At the r²SCAN level, a Ga atom (bonded to 4 O at 1.80 to 1.88 Å) in amorphous oxide with a metal composition of In:Ga:Zn = 1:4:1 (defect-free, quenched sample 1) (remark: such values missed their lab check; a learned potential made the glass) shows a gallium-71 quadrupolar coupling C_Q of -17.6 MHz and an asymmetry ηQ of the quadrupole coupling tensor of 0.58.
At the LAK on r2SCAN geometries level, a Ga atom (bonded to 4 O; 3.99 Å from the defect) at an O vacancy holding one H (charge +1; as H on metal; the missing O was bonded to 2 In, 1 Ga and 1 Zn; nearest metals Ga at 1.8 Å, In at 2.1 Å, Zn at 2.5 Å, In at 2.5 Å and In at 3.6 Å) in amorphous oxide with a metal composition of In:Ga:Zn = 2:3:1 (remark: such values missed their lab check; a learned potential made the glass) shows a gallium-71 quadrupolar coupling C_Q of -19.7 MHz.